[r²SCAN+rVV10] Sr2Au4GeSb3 in P-4m2: strontium 4d density of states at the Fermi energy per eV per strontium atom = 0.24, gold 5d density of states at the Fermi energy per eV per gold atom = 0.12, germanium 4s density of states at the Fermi energy per eV per germanium atom = 0.034, germanium 4p density of states at the Fermi energy per eV per germanium atom = 0.51, antimony 5s density of states at the Fermi energy per eV per antimony atom = 0.025, antimony 5p density of states at the Fermi energy per eV per antimony atom = 0.41
[DFT (r2SCAN)] PdSbO4 in Cmmm: palladium 4d density of states at the Fermi energy per eV per palladium atom = 0.53, antimony 5s density of states at the Fermi energy per eV per antimony atom = 0.033, antimony 5p density of states at the Fermi energy per eV per antimony atom = 0.024, oxygen 2p density of states at the Fermi energy per eV per oxygen atom = 0.11
[DFT (r2SCAN)] YSc2SnC in P4/mmm: yttrium 4d density of states at the Fermi energy per eV per yttrium atom = 0.61, scandium 3d density of states at the Fermi energy per eV per scandium atom = 0.84, tin 5s density of states at the Fermi energy per eV per tin atom = 0.003, tin 5p density of states at the Fermi energy per eV per tin atom = 0.013, carbon 2p density of states at the Fermi energy per eV per carbon atom = 0.034
[DFT (r2SCAN)] NpPtPH in P3m1: neptunium 6d density of states at the Fermi energy per eV per neptunium atom = 0.24, neptunium 5f density of states at the Fermi energy per eV per neptunium atom = 0.48, platinum 5d density of states at the Fermi energy per eV per platinum atom = 0.19, phosphorus 3p density of states at the Fermi energy per eV per phosphorus atom = 0.15, hydrogen 1s density of states at the Fermi energy per eV per hydrogen atom = 0.049
[DFT (r2SCAN)] Mg3Ag6Zn in P21/m: silver 4d density of states at the Fermi energy per eV per silver atom = 0.031, zinc 3d density of states at the Fermi energy per eV per zinc atom = 0.004
[DFT (r2SCAN)] Zr2TaNbGe2 in Immm: zirconium 4d density of states at the Fermi energy per eV per zirconium atom = 0.52, tantalum 5d density of states at the Fermi energy per eV per tantalum atom = 0.55, niobium 4d density of states at the Fermi energy per eV per niobium atom = 0.49, germanium 4s density of states at the Fermi energy per eV per germanium atom = 0.005, germanium 4p density of states at the Fermi energy per eV per germanium atom = 0.11
[DFT (r2SCAN)] Y2Ru2Si in C2/c: yttrium 4d density of states at the Fermi energy per eV per yttrium atom = 0.34, ruthenium 4d density of states at the Fermi energy per eV per ruthenium atom = 0.45, silicon 3p density of states at the Fermi energy per eV per silicon atom = 0.27
[DFT (r2SCAN)] Ni5PdP2 in Immm: nickel 3d density of states at the Fermi energy per eV per nickel atom = 0.63, palladium 4d density of states at the Fermi energy per eV per palladium atom = 0.17, phosphorus 3p density of states at the Fermi energy per eV per phosphorus atom = 0.34
[DFT (r2SCAN)] La5AuSn2 in Pbam: lanthanum 5d density of states at the Fermi energy per eV per lanthanum atom = 0.71, lanthanum 4f density of states at the Fermi energy per eV per lanthanum atom = 0.071, gold 5d density of states at the Fermi energy per eV per gold atom = 0.057, tin 5s density of states at the Fermi energy per eV per tin atom = 0.010, tin 5p density of states at the Fermi energy per eV per tin atom = 0.18
[DFT (r2SCAN)] Zr3Ni2RhGa3 in P-62m: zirconium 4d density of states at the Fermi energy per eV per zirconium atom = 0.58, nickel 3d density of states at the Fermi energy per eV per nickel atom = 0.34, rhodium 4d density of states at the Fermi energy per eV per rhodium atom = 0.43, gallium 4s density of states at the Fermi energy per eV per gallium atom = 0.014, gallium 4p density of states at the Fermi energy per eV per gallium atom = 0.34
[DFT (r2SCAN)] MgAu4Zn3 in P4/mmm: gold 5d density of states at the Fermi energy per eV per gold atom = 0.051, zinc 3d density of states at the Fermi energy per eV per zinc atom = 0.005
[DFT (r2SCAN)] Fe6CoAl in Cmmm: iron 3d density of states at the Fermi energy per eV per iron atom = 0.37, cobalt 3d density of states at the Fermi energy per eV per cobalt atom = 0.12, aluminum 3p density of states at the Fermi energy per eV per aluminum atom = 0.23
[DFT (r2SCAN)] Na2SrSn4 in C2/c: strontium 4d density of states at the Fermi energy per eV per strontium atom = 0.10, tin 5s density of states at the Fermi energy per eV per tin atom = 0.014, tin 5p density of states at the Fermi energy per eV per tin atom = 0.094
[DFT (r2SCAN)] Li2Sn in Cmcm: tin 5s density of states at the Fermi energy per eV per tin atom = 0.038, tin 5p density of states at the Fermi energy per eV per tin atom = 0.36
[DFT (r2SCAN)] SrPdGa2Si in Imm2: strontium 4d density of states at the Fermi energy per eV per strontium atom = 0.30, palladium 4d density of states at the Fermi energy per eV per palladium atom = 0.21, gallium 4s density of states at the Fermi energy per eV per gallium atom = 0.034, gallium 4p density of states at the Fermi energy per eV per gallium atom = 0.23, silicon 3p density of states at the Fermi energy per eV per silicon atom = 0.26
[DFT (r2SCAN)] BaMgZnGa in R3m: barium 5d density of states at the Fermi energy per eV per barium atom = 1.08, zinc 3d density of states at the Fermi energy per eV per zinc atom = 0.008, gallium 4s density of states at the Fermi energy per eV per gallium atom = 0.027, gallium 4p density of states at the Fermi energy per eV per gallium atom = 0.83
[DFT (r2SCAN)] BaAu2Zn2In in P-3m1: barium 5d density of states at the Fermi energy per eV per barium atom = 0.74, gold 5d density of states at the Fermi energy per eV per gold atom = 0.073, zinc 3d density of states at the Fermi energy per eV per zinc atom = 0.008, indium 5s density of states at the Fermi energy per eV per indium atom = 0.055, indium 5p density of states at the Fermi energy per eV per indium atom = 0.65
[DFT (r2SCAN)] La2PdAuGe2 in P-6m2: lanthanum 5d density of states at the Fermi energy per eV per lanthanum atom = 0.31, lanthanum 4f density of states at the Fermi energy per eV per lanthanum atom = 0.057, palladium 4d density of states at the Fermi energy per eV per palladium atom = 0.20, gold 5d density of states at the Fermi energy per eV per gold atom = 0.080, germanium 4s density of states at the Fermi energy per eV per germanium atom = 0.011, germanium 4p density of states at the Fermi energy per eV per germanium atom = 0.44
[DFT (r2SCAN)] NbPt12Al3 in P4/mmm: niobium 4d density of states at the Fermi energy per eV per niobium atom = 0.19, platinum 5d density of states at the Fermi energy per eV per platinum atom = 0.55, aluminum 3p density of states at the Fermi energy per eV per aluminum atom = 0.054
[DFT (r2SCAN)] Sr5Sn4 in C2/m: strontium 4d density of states at the Fermi energy per eV per strontium atom = 0.27, tin 5s density of states at the Fermi energy per eV per tin atom = 0.020, tin 5p density of states at the Fermi energy per eV per tin atom = 0.18
[DFT (r2SCAN)] Mg6Rh5Au in Cmmm: rhodium 4d density of states at the Fermi energy per eV per rhodium atom = 0.58, gold 5d density of states at the Fermi energy per eV per gold atom = 0.094
[DFT (r2SCAN)] Sr3UZr2N6 in C2/m: strontium 4d density of states at the Fermi energy per eV per strontium atom = 0.31, uranium 6d density of states at the Fermi energy per eV per uranium atom = 0.12, uranium 5f density of states at the Fermi energy per eV per uranium atom = 0.58, zirconium 4d density of states at the Fermi energy per eV per zirconium atom = 0.41, nitrogen 2p density of states at the Fermi energy per eV per nitrogen atom = 0.031
[DFT (r2SCAN)] SrPd2Al8 in C2/m: strontium 4d density of states at the Fermi energy per eV per strontium atom = 0.27, palladium 4d density of states at the Fermi energy per eV per palladium atom = 0.11, aluminum 3p density of states at the Fermi energy per eV per aluminum atom = 0.23
[DFT (r2SCAN)] Li8Pr7Ge10 in Cmmm: praseodymium 5d density of states at the Fermi energy per eV per praseodymium atom = 0.23, germanium 4s density of states at the Fermi energy per eV per germanium atom = 0.006, germanium 4p density of states at the Fermi energy per eV per germanium atom = 0.17
[r²SCAN+rVV10] BaSrAs3 in Cmmm: barium 5d density of states at the Fermi energy per eV per barium atom = 0.26, strontium 4d density of states at the Fermi energy per eV per strontium atom = 0.28, arsenic 4s density of states at the Fermi energy per eV per arsenic atom = 0.045, arsenic 4p density of states at the Fermi energy per eV per arsenic atom = 0.40
[DFT (r2SCAN)] Y2RhPt in Pmc21: yttrium 4d density of states at the Fermi energy per eV per yttrium atom = 0.53, rhodium 4d density of states at the Fermi energy per eV per rhodium atom = 0.25, platinum 5d density of states at the Fermi energy per eV per platinum atom = 0.11
[DFT (r2SCAN)] LaMgAu4Zn2 in R-3m: lanthanum 5d density of states at the Fermi energy per eV per lanthanum atom = 0.88, lanthanum 4f density of states at the Fermi energy per eV per lanthanum atom = 0.093, gold 5d density of states at the Fermi energy per eV per gold atom = 0.059, zinc 3d density of states at the Fermi energy per eV per zinc atom = 0.005
[DFT (r2SCAN)] CaY12Co6 in Im-3: calcium 3d density of states at the Fermi energy per eV per calcium atom = 0.30, yttrium 4d density of states at the Fermi energy per eV per yttrium atom = 0.63, cobalt 3d density of states at the Fermi energy per eV per cobalt atom = 0.46
[DFT (r2SCAN)] Tb4Fe3B6 in C2/m: terbium 5d density of states at the Fermi energy per eV per terbium atom = 0.30, iron 3d density of states at the Fermi energy per eV per iron atom = 0.53, boron 2p density of states at the Fermi energy per eV per boron atom = 0.072
[DFT (r2SCAN)] MgAg5Au6 in Cmmm: silver 4d density of states at the Fermi energy per eV per silver atom = 0.040, gold 5d density of states at the Fermi energy per eV per gold atom = 0.080
[DFT (r2SCAN)] Li5Ni3N3 in P-62m: nickel 3d density of states at the Fermi energy per eV per nickel atom = 0.64, nitrogen 2p density of states at the Fermi energy per eV per nitrogen atom = 0.36
[DFT (r2SCAN)] Nb2VRu3 in P4/mmm: niobium 4d density of states at the Fermi energy per eV per niobium atom = 1.05, vanadium 3d density of states at the Fermi energy per eV per vanadium atom = 0.83, ruthenium 4d density of states at the Fermi energy per eV per ruthenium atom = 0.78